| Crystal | Space group | Case | Method | Remark | Formation enthalpy [eV/atom] |
|---|---|---|---|---|---|
| SnIn2Pd6Sb | Pmm2 | - | MACE-MPA-0 (machine-learned potential) | - | -0.4 |
| Zr2Ti3RuN6 | C2/m | - | vdW-DF-C09 | doubtful: it includes the strain energy of another functional's geometry | -1.8 |
| SnPb4SSe4 | R3m | - | r2SCAN meta-GGA | - | -0.6 |
| NbTi5C2 | Pm | - | PET-MAD-S 1.6 (machine-learned potential) | - | -0.5 |
| Al12NbTi3 | Im-3m | - | r2SCAN meta-GGA | - | -0.4 |
| ZrHfI4Cl2 | C2 | - | TM | doubtful: it includes the strain energy of another functional's geometry | -1.4 |
| Ti8N3O2 | C2/m | - | DFT (PBEsol) | - | -1.8 |
| Ca5Mg | P-6m2 | - | r2SCAN+D3(BJ)-ATM | - | 0.0 |
| NbZrSe4 | P2/m | sheet, 1 monolayer | rVV10 | - | -0.9 |
| CuScY | P4/nmm | - | r2SCAN meta-GGA | - | -0.2 |
| SnRhIrLaP | P4/nmm | - | r2SCAN+SOC | - | -1.0 |
| Mo2Na8N4S3O | P1 | - | r2SCAN meta-GGA | - | -1.0 |
| CoCu6Al | R-3m | - | r2SCAN meta-GGA | - | 0.0 |
| Ti2NAs | R3m | - | DFT-LDA | doubtful: it includes the strain energy of another functional's geometry | -1.6 |
| Ga3AlHgSb4Te | Pm | - | DFT (PBEsol) | - | -0.1 |
| HgCd2S3 | P3m1 | - | r2SCAN meta-GGA | - | -0.6 |